* RbF2 in I4/mmm: PBEsol+D3 (remark: doubtful: the average over energy may be far from the value at the Fermi level itself, and can even change the other way) density of states within about 0.4 eV of the Fermi level 0.874 states/eV per atom
* As1 Ga3 P1 Sb1 in #8: PET-OMat-S (machine-learned potential) lowest optical phonon at the zone centre (negative if imaginary) 64.93 cm⁻¹, mean lattice thermal conductivity at 300 K 17.77 W/(m K), mean lattice thermal conductivity at 300 K with a single isotope of each element 18.14 W/(m K)
* Al1 Nb1 Pd2 in #123, at a pressure of 8 GPa: r²SCAN change in volume -3.793 %
* CaGeCl4 in C2/m: r²SCAN mean electron effective mass 0.68 m_e
* As3 Mg2 V1 in #36: PET-OMAD-S (machine-learned potential) formation energy -0.16 eV/atom
* C1 N6 O1 in #62, at a pressure of 2 GPa: B3LYP computed smallest direct gap 5.110 eV
* Cu1 F6 Na1 in #166, at a pressure of 1.5 GPa: AM05 lowest optical phonon at the zone centre (negative if imaginary) -47.23 cm⁻¹
* Cl1 La1 Se1 in #62, cell parameters taken from LaTeCl: evGW0@r²SCAN computed band gap 3.68 eV
* Au2 Ga1 Hf2 In1 in #115: PBEsol highest zone-centre vibration of the computed cell 193.8 cm⁻¹, energy of mixing from HfAuIn and HfAuGa in the F-43m structure 11.08 meV/atom
* CsLiZrBr4Cl2 in C2: PET-MAD-S 1.6 (machine-learned potential) lowest optical phonon at the zone centre (negative if imaginary) 26.73 cm⁻¹
* Li3 Tl1 in #225: PET-OMAD-S (machine-learned potential) (remark: without LO-TO splitting) highest zone-center phonon frequency 344 cm-1
* Al4 As3 In2 P3 in #156: PBEsol elastic constant C13 37.73 GPa, elastic constant C33 147.4 GPa, elastic constant C44 29.41 GPa, Poisson's ratio (Hill average) 0.285, Vickers hardness (empirical estimate) 5.484 GPa, longitudinal speed of sound in a polycrystal 5.564 km/s
* In2 S3 Sb2 Se2 Te1 in #6: rVV10 (remark: doubtful) mean electron effective mass 0.28 m_e
* ordered Ga₀.₆₂₅In₀.₃₇₅N in #156: evGW0@PBEsol computed band gap 1.15 eV
* Hf3 S5 Te1 in #156: r²SCAN+rVV10 formation energy -1.72 eV/atom
* BaMg2SeS2 in Immm, +3% uniaxial strain along [001]: r²SCAN lowest optical phonon at the zone centre (negative if imaginary) 50.58 cm⁻¹, mean electronic relative permittivity 4.819, long-wavelength refractive index (mean over directions) 2.195